DFT results

gas-phase protolysis Rh(acac)(cod) + (CH3)3CNH2 → Rh((CH3)3CNH)(cod) + Hacac, Hacac: acetylacetone (enol), acac: acetylacetonate, cod: 1,5-cyclooctadiene
functional: ωB97X-D3(BJ)
distance between the newly bonded Rh and N atoms in the first product: 1.94 Å
Mayer bond order of the new Rh-N bond in the first product: 0.78
Rh Hirshfeld charge (first product): 0.35 e
H-O distance (new bond, second product): 1.01 Å
Mayer bond order of the second product's new hydrogen–oxygen bond: 0.86

reaction of Rh(NH2)Cl2 with NH3 to form Rh(NH2)2Cl and HCl in the gas phase
functional: ωB97X-D3(BJ)
distance between the newly bonded Rh and N atoms in the first product: 1.80 Å
Mayer bond order of the new Rh-N bond in the first product: 1.17
Rh Hirshfeld charge (first product): 0.37 e
H-Cl distance (new bond, second product): 1.28 Å
Mayer bond order of the second product's new hydrogen–chlorine bond: 0.99